DFT results

Calculations on Ba2SrTi3O9 (Amm2) (-4.5% (010) biaxial strain) with MACE-MPA-0 (machine-learned potential) yield a cell volume per atom of 12.2 Å³ per atom. Calculations on Mg2Zn3S2Se3 (Imm2) with DFT-r2SCAN yield a CBM effective mass of 0.19 m₀.